Relaxed structures from a DFT study of the aqueous oxidation of the Si-Ge bond of Si(GeH3)(SiH3)(OH)-GeH3 (a cluster model of SiGe) by HO2⁻; 3 further explicit waters, multistep oxidation

They can include metastable forms and fragments. Learned potentials proposed many of the starting structures.

The reactants' complex (2 Ge, 17 H, 6 O and 2 Si atoms, charge -1, singlet), relaxed in B3LYP-D4 in a continuum of water:
27
pbc="F F F"
O 0.449 0.469 -0.744
Si -0.922 -0.35 -0.449
Si -2.828 0.769 -1.272
Ge -0.93 -2.543 -1.44
Ge -1.271 -0.653 1.914
O 2.664 -0.853 -0.784
O 2.51 -1.684 0.389
O 2.928 0.133 2.34
O 1.287 1.995 1.25
O 0.315 2.494 -2.464
H 1.784 -0.336 -0.803
H -2.844 0.849 -2.76
H -2.91 2.164 -0.752
H -4.071 0.061 -0.852
H -0.606 -2.491 -2.953
H -2.319 -3.214 -1.302
H 0.097 -3.502 -0.795
H -1.394 0.701 2.658
H -2.565 -1.448 2.216
H -0.105 -1.419 2.582
H 2.716 -1.052 1.132
H 3.828 0.492 2.336
H 2.354 0.868 1.993
H 0.939 1.445 0.484
H 0.52 2.129 1.827
H 0.004 3.243 -1.935
H 0.37 1.734 -1.817

The products' complex (2 Ge, 17 H, 6 O and 2 Si atoms, charge -1, singlet), relaxed in B3LYP-D4 in a continuum of water:
27
pbc="F F F"
O -1.018 -0.76 0.94
Si -0.584 -0.564 -0.586
Si -0.425 -2.628 -1.726
Ge -2.17 0.869 -1.714
Ge 1.795 0.991 -2.069
O 0.916 0.164 -0.704
O 0.601 -1.754 2.734
O 2.32 0.17 1.694
O 0.871 2.349 2.74
O -1.721 1.458 2.164
H -0.046 -1.429 2.028
H 0.566 -3.535 -1.075
H 0.002 -2.463 -3.145
H -1.73 -3.348 -1.747
H -1.798 1.2 -3.182
H -3.583 0.235 -1.765
H -2.336 2.232 -0.991
H 1.093 2.337 -2.301
H 1.703 0.073 -3.298
H 3.228 1.147 -1.549
H 0.817 -2.664 2.482
H 1.842 -0.558 2.155
H 1.888 0.185 0.81
H 1.419 1.609 2.394
H -0.054 2.074 2.545
H -1.478 0.599 1.691
H -2.116 2.012 1.473

An intermediate (2 Ge, 17 H, 6 O and 2 Si atoms, charge -1, singlet), relaxed in B3LYP-D4 in a continuum of water:
27
pbc="F F F"
O 0.734 0.771 -0.926
Si -0.415 -0.455 -0.608
Si -0.291 -2.496 -1.763
Ge -2.285 -0.108 0.88
Ge -1.926 0.488 -2.55
O 0.521 -0.966 0.854
O 1.871 -1.441 0.55
O 0.597 0.611 3.081
O 1.459 2.444 1.159
O 3.562 0.659 1.046
H 0.594 1.262 -1.748
H 0.374 -2.321 -3.088
H 0.411 -3.619 -1.075
H -1.677 -2.966 -2.049
H -2.519 1.409 1.094
H -3.577 -0.646 0.214
H -2.223 -0.741 2.295
H -3.093 -0.425 -3.06
H -1.199 0.859 -3.894
H -2.69 1.825 -2.238
H 2.441 -0.647 0.73
H 0.556 -0.019 2.317
H -0.315 0.66 3.405
H 1.076 1.963 1.927
H 1.128 1.935 0.383
H 2.921 1.405 1.144
H 3.965 0.557 1.922
